Simulation summary

r²SCAN molecular dynamics gives the recoil ejection of O from the surface of O-modified Al(111) (10.9 O nm⁻² added to the bare surface) (kick along the outward normal to the O atom, which has 3 O-Al bonds to the surface and lies 0.02 Å below the highest atom, 0.83 nm² cell at 0 K) (remark: not checked against measurements) an estimated residual outward kinetic energy of O after escape, for a recoil energy of 10.81 eV of 0.42 eV, an estimated residual outward kinetic energy of O after escape, for a recoil energy of 11.23 eV of 1.22 eV and an estimated residual outward kinetic energy of O after escape, for a recoil energy of 12.13 eV of 2.44 eV.